Calculated properties

tantalum molybdenum boride (TaMo₂B₂) (P4/mbm), C incorporated on the B sublattice, 1 in 12 / DFT (PBEsol) / energy of substitution: 2.0 eV
In5 N3 P2 (Cm), Pb incorporated on the In sublattice (site 3 of 5), 1 in 15 / PET-MAD-S 1.6 (machine-learned potential) / energy of substitution: 1.3 eV
NbTi3O8 (Pmm2), F substituting for O (site 2 of 6), 1 in 16 / SevenNet-0 (machine-learned potential) / energy of substitution: 0.4 eV
As3 Ga7 P3 Sb1 (R3m), In incorporated on the Ga sublattice (site 5 of 7), 1 in 21 / MACE-MPA-0 (machine-learned potential) / energy of substitution: 0.3 eV